LaCuAl4Ge2 [R-3m] / GGA-PBEsol / average volume per atom 19 Å^3/atom
ZrNi2Hg3 [P6/mmm] / HSE / calculated band gap 0.0 eV
Mg2Hg5STe6 [Cm] / vdW-DF-cx (remark: doubtful: it includes the strain energy of another functional's geometry) / E_form -0.4 eV/atom
GdLaO3 [P6_3/mmc] / MACE-MPA-0 (machine-learned potential) (remark: without LO-TO splitting) / ω_max(Γ) 510 cm⁻¹
FrK2AgAu2As2 [C2/m] / HSE / E_form -0.5 eV/atom
NbMoCo6 [P4/mmm] / MACE-MPA-0 (machine-learned potential) / E_form 0.0 eV/atom
CuSnBi [R-3m] / r²SCAN+D3(BJ) / calculated band gap 0.0 eV
Rh3Ni7 [C2/m], (100) plane strained biaxially by +2%, remaining dimensions unchanged / GGA-PBEsol / magnetic moment per atom 0.7 μ_B/atom
Ti3Pd2PtIn3 [P-62m], uniaxially strained by +2.4% along [0001] / r²SCAN / unit cell dimension a 7.578 Å / lattice parameter c 3.211 Å / ρ_calc 9.315 g cm⁻³ / ⟨d_NN⟩ 2.758 Å / shortest Pd nearest-neighbour distance 2.705 Å / longest Pd bond length in the first coordination shell 3.211 Å
Zr3N [P6_322] / r²SCAN / G_VRH 66.04 GPa / Hill Young's modulus E_H 171.5 GPa / c11 227.7 GPa / c12 110.6 GPa / c13 85.35 GPa / c33 256.8 GPa
In3PAsSb [Pm], -3.6% strain along [100], no Poisson relaxation / r²SCAN / ⟨d_NN⟩ 2.598 Å / shortest Sb nearest-neighbour distance 2.746 Å / longest Sb bond length in the first coordination shell 2.790 Å
Co2WGe2 [I4/mmm] / GGA-PBEsol / lowest optical phonon frequency at Γ (imaginary shown as negative) 82.11 cm⁻¹
IrCo2Cu2Al [Imm2], under 6 GPa / GGA-PBEsol / density of states within about 0.2 eV of the Fermi energy 1.041 states/eV per atom / degree of spin polarisation around E_F -46.28 % / maximum site-projected spin moment 1.175 Bohr magnetons
Sr2Cr2O5 [Pmmm], with the lattice vectors of Sr2Ti2O5 / r²SCAN / magnetic moment per atom 0.7 μ_B/atom
BaYCo2O5 [P4/mmm], spins ferromagnetic / GGA-PBEsol / magnetic moment per atom 0.2 μ_B/atom
Sn3S4SeTe [P3m1] / r²SCAN-L / calculated band gap 0.0 eV